Q: What does r²SCAN+D3(BJ) give for C₂MgN₂S₂ (P2₁/c) (with the lattice vectors of C₂HgN₂S₂)?
A: The lowest ω_opt(Γ) (< 0 if imaginary) is -45.88 1/cm.

Task: estimate the GGA-PBEsol result for Ca4HgO5 (I4/m).
Answer: electron band mass 0.40 m_0

Q: What does MACE-MPA-0 (machine-learned potential) give for strontium copper silicide (SrCuSi₃) (I4mm)?
A: The volume per atom is 18 Å³ per atom.

Task: estimate the HSE result for SbInO3 (R3c) (remark: doubtful: this method may have relaxed the cell to another structure than the given one).
Answer: computed lowest direct band-gap energy E_dir 4.485 eV

Task: estimate the HSE result for Zn₃Se₂Te (Imm2).
Answer: volume per atom 25 Å³ per atom

Task: estimate the r²SCAN result for SbTeSe (C2/m) (remark: doubtful: the gap is so narrow that the bands may be inverted).
Answer: electron band mass 0.20 m_0

Q: What does PET-OMAD-S (machine-learned potential) give for Sc5Al3N8 (Immm)?
A: The bulk elastic modulus is 214 GPa.

Task: estimate the SCAN result for InYO2 (R-3m).
Answer: density of states within about 0.2 eV of the Fermi energy 0.206 states/eV per atom and average band velocity magnitude at EF 5.217 10⁵ m/s